Simulation summary

crystal  symmetry  system  method  remark  result
amorphous InGaZnO4 generated with a cooling rate of 270 K/ps  -  Zn atom (bonded to 4 O; 3.51 Å from the defect) at an O vacancy holding two H (charge 0; as two H on metals; the missing O was bonded to 2 In and 1 Ga; nearest metals Ga at 1.8 Å, In at 2.3 Å, Zn at 2.8 Å, In at 2.9 Å and Zn at 3.5 Å)  LAK on r2SCAN geometries  such values missed their lab check; a learned potential made the glass; includes a lasting rearrangement of the glass  C_Q(⁶⁷Zn) 38.9 MHz
elementary step SiH* → H* + Si* on F/Mo(110) (F precoverage 10.7 nm⁻²)  -  in-plane cell area 1.12 nm²  RPBE//rev-vdW-DF2  the layer rearranges into a higher form than its reference, and a lower one may exist; the layer has a lower arrangement that the search missed; the saddle is mainly another motion than the bond's breaking  E_TS − E_IS, with the adsorbed reactant as initial state 0.37 eV; reverse E_a relative to isolated adsorbed products 0.49 eV
gas-phase dissociative electron attachment e⁻ + Mo(O)EtCl → MoOCl⁻ + C2H5  -  -  ωB97M-V//ωB97X-D3(BJ)  not checked against measurements; a ground state's spin is unsure  minimum energy thermochemically required for the reaction at 0 K 1.13 eV
reaction Ru(Me-amd)2(CO)2* → Ru(Me-amd)2(CO)* + CO* on Ru(0001) precovered with 10.1 H per nm²  -  1.59 nm² cell, Me-amd: N,N'-dimethylacetamidinate  r2SCAN+rVV10//rev-vdW-DF2  the same calculation in rev-vdW-DF2 missed its lab check on clean surfaces' barriers; the search may have missed a lower arrangement of the layer; any barrier to entering the layer is left out  transition-state energy relative to the gas-phase reactant -3.27 eV
wurtzite AlN with O on 12.5% of the anion sites and compensating vacancies on 4.17% of the cation sites  -  stress-free, Al46N42O6 cell  r2SCAN+rVV10  -  static dielectric tensor component ε_11 = ε_22 at constant strain (3 ∥ c) 7.36; static dielectric constant parallel to c at constant strain, ε_∥^S 9.51
gaseous AuI  -  -  PBE0-D3(BJ)  -  permanent dipole moment 2.90 D; HOMO level -7.20 eV; calculated HOMO-LUMO separation 3.61 eV; E_ZPE 1.3 kJ/mol; S⦵(298 K) 270 J/(mol K); ω of the strongest IR band (harmonic) 209 cm⁻¹
rearranged form of bare β-Ga2O3(010), after adsorbing 10.2 HBr per nm²  -  removal of one surface atom as GaBr3(g), 1.37 nm² cell  RPBE//r2SCAN+rVV10  not checked against measurements; a rebuilt layer, which a real surface needn't reach; an upper bound  E_removal (easiest site found, any ligands from the surface) -0.56 eV
sublimation 1/2 Al2(C12H27O4Si)2(Me)4(s) → AlC14H33O4Si(g) (C12H27O4Si has SMILES CC(C)(C)O[Si]([O-])(OC(C)(C)C)OC(C)(C)C)  -  molecular crystal, space group Pnn2, 2 formula units per primitive cell  rev-vdW-DF2  this method missed its lab check on differences between like compounds; this functional's sublimation energies depend on the pseudopotentials  static sublimation energy without vibrational contributions 162.0 kJ/mol; sublimation enthalpy at 298 K from the static energy with a −2RT correction 157.0 kJ/mol
isolated neutral Na–S diatomic system  -  lowest-energy state found, separate α and β spatial orbitals  scalar-relativistic CCSD(T)  unlike r2SCAN's  net number of unpaired electrons at 0.15 Å 1; net number of unpaired electrons at 0.25 Å 1
non-crystalline SiO2 carrying 4.1 Si-CH3 terminations per nm² of surface  -  surface C atom (bonded to 3 H, and to Cl of the adsorbate; 0.9 Å below the adsorbate-free surface's top heavy atom) beside reacted Cl2 (split into CH3Cl (with CH3 from the slab, with no bond to the surface) and Cl (on Si)), 0.69 nm⁻² coverage  r2SCAN ΔSCF on r2SCAN+rVV10 geometries  its lab check passed, but had no case like this; one small patch, and a learned potential made the glass; other products may be lower  C 1s core-electron binding energy (CEBE) from the adsorbate-free substrate's vacuum level on a scale anchored to one measured line 291.20 eV
a-InZnO (In:Zn = 1:2)  -  O atom (neighbours Zn at 1.93 Å (which has 3 O), Zn at 1.96 Å (4 O), Zn at 1.98 Å (4 O), In at 2.35 Å (6 O); 2.64 Å from the defect) at interstitial H (charge 0; as H on metal; nearest metals Zn at 1.8 Å, Zn at 1.8 Å, In at 3.0 Å, In at 3.1 Å and Zn at 3.2 Å)  HSE06 on r2SCAN geometries  a learned potential made the glass; the structure isn't a minimum in HSE06; this form is never the stable one in HSE06  s-orbital spin population in the atom's PAW sphere 0.003 electrons; on-site p spin magnetisation within the PAW radius 0.077 electrons
bismuth iridate pyrochlore  -  r²SCAN geometry  HSE06 hybrid DFT  -  ballistic-limit conductance per cross-sectional area, current crossing the (001) plane 0.327 ×10¹⁵ S/m²; ballistic-limit conductance per cross-sectional area, current crossing the (110) plane 0.328 ×10¹⁵ S/m²; ballistic-limit conductance per cross-sectional area, current crossing the (111) plane 0.313 ×10¹⁵ S/m²
a-InZnO (In:Zn = 1:1)  -  O atom (bonded to 2 In and 2 Zn; 3.34 Å from the defect) at interstitial H (charge -1; as H on metal; nearest metals Zn at 1.6 Å, Zn at 1.8 Å, In at 2.6 Å, In at 2.8 Å and Zn at 3.2 Å)  r2SCAN meta-GGA  such values missed their lab check; a learned potential made the glass; usually not the lowest form at this charge; includes a lasting rearrangement of the glass  ¹⁷O quadrupole coupling C_Q (eQV_zz/h) 2.30 MHz; EFG asymmetry parameter η 0.02
Sn2Zn2Ba  P4/nmm  r²SCAN geometry  PBEsol + Boltzmann transport with a constant mean free path  not checked against measurements  orbital contribution to the transverse MR ratio (3-axis avg., B·λ = 100 T·nm) 4.9 %; orbital contribution to the transverse MR ratio (3-axis avg., B·λ = 1000 T·nm) 120 %; orbital LMR at B × MFP = 100 T nm (mean of three axes) 2.5 %; orbital LMR at B × MFP = 1000 T nm (mean of three axes) 22 %
magnesium oxide (MgO)  -  Cl_{O}, N_defect = 1e20 cm^-3, charge state +1, free-carrier scattering omitted  HSE06 (partly with r2SCAN force constants) + T-matrix and Boltzmann transport  the same calculation in r2SCAN missed its lab check on dopants that give free carriers; the defect's scattering is probably a little low  mean phonon-defect scattering rate at 2 THz (force-constant perturbation only) 0.093 ns⁻¹; mean phonon-defect scattering rate at 3 THz (force-constant perturbation only) 0.64 ns⁻¹; mean phonon-defect scattering rate at 4 THz (force-constant perturbation only) 2.6 ns⁻¹; mean phonon-defect scattering rate at 6 THz (force-constant perturbation only) 27 ns⁻¹; mean phonon-defect scattering rate at 8 THz (force-constant perturbation only) 180 ns⁻¹; mean phonon-defect scattering rate at 12 THz (force-constant perturbation only) 200 ns⁻¹
ordered Si0.5Ge0.5  F-43m  germanium recoil atom, PKA bonded to 4 Si, 144-atom supercell, T = 0 K, recoil about 3° off [-1-1-1] and 3° from the direction to a bonded neighbor, impact parameter 0.1 Å with the Si atom 2.4 Å ahead, single trajectory at a PKA energy of 11.9 eV  RPBE on r2SCAN geometries  not checked against measurements  trajectory maximum of E_pot − E_pot(perfect crystal) 8.38 eV